- Hf-In compound HfIn<sub>2</sub>, slab model of the (010) surface, ~14 Å thick, outermost In replaced by Cd: SCAN+rVV10 work function 4.33 eV
- CsPtF<sub>6</sub> (cesium platinum fluoride) [R-3m]: r2SCAN+SOC density of states within about 0.2 eV of the Fermi level 0.701 states/eV per atom
- BaTiO<sub>3</sub> (barium titanium oxide) [C2/c], (001) face, 8.9 Å slab: r2SCAN surface energy 0.72 J/m²
- CsMg<sub>2</sub>Zn<sub>2</sub>As<sub>3</sub> (cesium magnesium zinc arsenide) [Pmmm], As<sub>i</sub><sup>0</sup> defect, supercell of 32 atoms: r2SCAN (remark: doubtful) net spin moment of the cell 0.333 μB, largest spin moment on one atom 0.067 μB
- NiZrGeAs [P4/nmm], (100) face, 5.6 Å slab: GAM work function 4.26 eV
- Mn-Fe-Co compound Mn<sub>6</sub>FeCo<sub>5</sub> [Immm], (001) face, 5.9 Å slab: vdW-DF-C09 work function 4.72 eV
- MgPbF<sub>6</sub> (magnesium lead fluoride) [R-3], (11-20) face, 5.3 Å slab: HSE12 calculated smallest direct gap 5.376 eV
- Co-Pt-Pd-Ni compound Co<sub>4</sub>Pt<sub>3</sub>Pd<sub>2</sub>Ni [P4/mmm]: HSE06 calculated band gap 0.00 eV
- In-Sn compound In<sub>6</sub>Sn [R-3], (10-10) face, 8.1 Å slab: PBEsol (remark: doubtful) density of states within about 0.2 eV of the Fermi level 0.396 states/eV per atom
- Ti-Mn-Rh-Sn compound TiMnRhSn [F-43m]: HLE16 calculated gap between filled and empty levels 0.000 eV
- Pb6CdTe7 [I4/mmm]: DD-PBE0 calculated widest gap near the Fermi level 0.605 eV, calculated gap between filled and empty levels 0.605 eV
- GeO [Imm2], 2D slab, 1 layer thick: HSE06 ionization potential 6.45 eV
- AlB2-type YB<sub>2</sub> [P6/mmm], Gd<sub>Y</sub> defect, 1/18 substitution: SevenNet-0 (machine-learned potential) substitution energy 0.24 eV
- SrAu<sub>2</sub>SnSeS<sub>3</sub> [P1]: PET-MAD-S 1.6 (machine-learned potential) (remark: doubtful: the cell and its end members may not have kept one structure) energy of mixing from SrAu2SnSe4 and SrAu2SnS4 in the I222 structure 0.171 meV/atom
- MgZnO<sub>2</sub> (magnesium zinc oxide) [Pmc2<sub>1</sub>], (010) face, 16.8 Å slab: PET-OMat-S+D3(BJ) (machine-learned potential) surface energy 1.53 J/m²
- AgGaTeSe [I2<sub>1</sub>2<sub>1</sub>2<sub>1</sub>]: PET-MAD-S 1.6 (machine-learned potential) energy of mixing from AgGaTe2 and AgGaSe2 in the P-4m2 structure 8.070 meV/atom